Calculated properties

r2SCAN gives Sc3Te2Se in P-3m1 (uniaxial strain ε = -4.5% along [0001]) a ⟨ε⊥⟩ of 1.654 %.
r2SCAN predicts that ordered LiTaSe0.5S1.5 in P3m1 (uniaxial strain ε = -0.75% along [1-100]) has a ⟨ε⊥⟩ of 0.158 %.
r2SCAN predicts that strontium carbonate (SrCO3) in R3m (uniaxial strain ε = +1% along [1-100]) has a ⟨ε⊥⟩ of -0.347 %.
r2SCAN gives IrCu8 in I4/mmm (uniaxial strain ε = +1.5% along [110]) a ⟨ε⊥⟩ of -0.629 %.